With DFT (PBEsol), we obtain for a neutral Si vacancy (site 3 of 5) in SnSi5C4Ge2 [Pm] (24-atom cell, from the pure elements) a formation energy of -0.9 eV.
Calculations on a neutral V<sub>Nb</sub> center in Al<sub>5</sub>Co<sub>4</sub>Nb [P4/mmm] (relative to the pure elements, supercell of 40 atoms) with mBEEF (remark: doubtful: it includes the strain energy of another functional's geometry) yield a formation energy of 1.9 eV.
Calculations on a neutral V<sub>Sc</sub> center (site 3 of 3) in C<sub>2</sub>HfSc<sub>3</sub>Sn<sub>2</sub> [P3m1] (relative to the pure elements, supercell of 32 atoms) with DFT (PBEsol) (remark: doubtful) yield a formation energy of 5.2 eV.
With SevenNet-l3i5 (machine-learned potential), we obtain for a neutral Si<sub>C</sub> center (site 1 of 4) in C<sub>6</sub>Si<sub>5</sub>Sn [Pmm2] (relative to the pure elements, supercell of 48 atoms) a formation energy of 2.1 eV.